DFT results

r²SCAN run on D03 V3Al, (1 1 0) surface, 4.2 Å thick film finished: density of states within about 0.2 eV of the Fermi energy = 0.963 states/eV per atom
PBEsol run on CoAu5, (101) surface slab, approx. thickness: 11 Å, orientation: {331} (parent cubic basis), substitution: Zn for outermost Au finished: density of states within about 0.2 eV of the Fermi energy = 0.646 states/eV per atom, spin polarization P close to the Fermi level = -52.38 %, largest single-site spin moment (m_max) = 1.834 μ_B